First-principles data

When the (11-20) facet of Hf3VAl2C2 (P3m1) (7.9 Å film) is calculated with PBEsol, the work function is 3.3 eV. When the (10-10) facet of NbCu2 (P63/mmc) (4.2 Å film) is calculated with HSE06 (remark: doubtful: it includes the strain energy of another functional's geometry), the surface energy is 1.7 J/m2. When the (110) surface of Te (Pm-3m) (8.9 Å film) is calculated with LDA, the surface energy is 0.4 J/m2. When Pb2Sn2MgCdSe6 (C2) is calculated with HSE06, the formation energy is -0.6 eV/atom. We ran PBEsol on Sc-site Hf (Hf_{Sc}) (site 2 of 2) in Sc4ZnC2Bi (P-6m2) (1 in 16) and found that its substitution energy is -0.4 eV. We ran r²SCAN on Cd5SSe3Te (R3m) and found that its mean electron effective mass is 0.09 m_e. We ran r²SCAN on MoP (P-6m2) and found that its density of states within about 0.4 eV of the Fermi level is 0.385 states/eV per atom. We ran r²SCAN on a neutral S vacancy (site 5 of 6) in Cd2Zn5S6Se (R3m) (42-atom cell, from the pure elements) and found that its formation energy is 3.6 eV. We ran PBEsol+DMFT on LiNb3O8 (P21/c) and found that its largest lasting moment of a d shell in the paramagnet is 0.050 μB and its largest instantaneous moment of a d shell is 1.359 μB. We ran MACE-MPA-0 (machine-learned potential) on the (100) facet of Pd4Sn (Fdd2) (7.2 Å film) (remark: doubtful: the cells may differ in a second way, such as a distortion that only some of them made, so their differences needn't come from the stated change) and found that its surface energy is 1.0 J/m2. When the (100) facet of IrRhNi2 (I-4m2) (5.4 Å film) is calculated with PBEsol, the computed band gap is 0.0 eV. We ran r2SCAN-L on Mg4NbPd5 (P4/mmm) (remark: doubtful: it includes the strain energy of another functional's geometry) and found that its formation energy is -0.6 eV/atom. When Zn-site Pb (Pb_{Zn}) in tetragonal ZnV2O4 (1 in 4) is calculated with r²SCAN (remark: not the ground state), the spin polarisation near the Fermi level is 99.99 %, the net spin moment of the cell is 16 μB and the largest spin moment on one atom is 1.701 μB. We ran HISS on MgTl2SiTe4 (I-42m) and found that its computed band gap is 1.2 eV. We ran PET-OMat-S (machine-learned potential) on NbRhCuIn (F-43m) and found that its bulk modulus is 163 GPa. When a neutral As vacancy (next to 2 As and 1 Pd) in Ca3Pd2As4 (C2/m) (36-atom cell, from the pure elements) is calculated with PET-OMAD-S (machine-learned potential), the formation energy is 0.9 eV. We ran HSE06 on the (010) facet of V5Ru6Si (Cmmm) (6.3 Å film) and found that its computed band gap is 0.0 eV. We ran r²SCAN on Cd substituting for Ga in Ag2GaBO4 (I-4) (1 in 5) and found that its substitution energy is 3.4 eV. We ran PBEsol on ditantalum pentoxide (Ta2O5) (Cmmm) and found that its lattice constant a is 3.845 Å, its lattice constant b is 13.02 Å and its lattice constant c is 3.865 Å. When the (100) surface of AgCu2Al2 (P4/mbm) (7.1 Å film) is calculated with LDA, the work function is 4.6 eV. We ran r2SCAN+D4 on a neutral As-site vacancy (V_{As}) (site 1 of 6) in AlBAs2 (P1) (24-atom cell, from the pure elements) and found that its formation energy is 3.0 eV. We ran PBEsol on Ca3Mn2CoRu3P6 (F222) and found that its density of states within about 0.4 eV of the Fermi level is 0.564 states/eV per atom and its energy of mixing from CaMnRuP2 and CaCoRuP2 in the I-4m2 structure is -13.04 meV/atom. We ran optB88-vdW on Ca-site Ag (Ag_{Ca}) in CaAuBi (F-43m) (1 in 8) and found that its density of states within about 0.4 eV of the Fermi level is 0.178 states/eV per atom. When MnBeTe2 (Cm) is calculated with revTPSS (remark: not the ground state; doubtful: it includes the strain energy of another functional's geometry), the energy of mixing from BeTe and MnTe in the F-43m structure is 17.13 meV/atom. When a (11-20) film of Co2NiSi3 (about 8 Å thick ({110} on the underlying cubic axes), with Ir for the outermost Co) is calculated with PBEsol, the mean distance to the nearest neighbour is 2.348 Å, the height between the outermost atoms is 6.592 Å and the distance from a replaced site to the nearest atom of the rest of the film is 2.352 Å. We ran r2SCAN+rVV10 on Mo3NiB3 (Cmcm) and found that its density of states within about 0.4 eV of the Fermi level is 0.364 states/eV per atom. When Ga-site Zn (Zn_{Ga}) in Ir2Ni5Ga (Fmmm) (1 in 4) is calculated with r²SCAN, the lattice constant a is 5.175 Å, the lattice constant b is 7.124 Å, the lattice constant c is 10.27 Å, the mean distance from the doped site to its 12 nearest neighbours is 2.567 Å and the change in volume per atom is -0.093 %. When the (11-20) facet of Ga4NP3 (P3m1) (7.4 Å film) is calculated with r²SCAN, the mean distance to the nearest neighbour is 2.154 Å, the distance between the film's outermost nuclei is 6.292 Å and the shortest distance between two atoms is 1.845 Å. We ran r²SCAN on the (010) facet of Cd3SeTe2 (Cc) (20.2 Å film) and found that its ionization energy is 5.6 eV. When Fe5Co2 (R-3m) is calculated with MACE-MPA-0 (machine-learned potential), the bulk modulus is 215 GPa. We ran WC on Co-site Fe (Fe_{Co}) in SrCo2Al9 (P6/mmm) (1 in 4) (remark: doubtful: it includes the strain energy of another functional's geometry) and found that its substitution energy is 0.5 eV. We ran r2SCAN+D3(BJ) on Hf2TiSnS8 (C2/m) (remark: doubtful) and found that its mean electron effective mass is 0.62 m_e.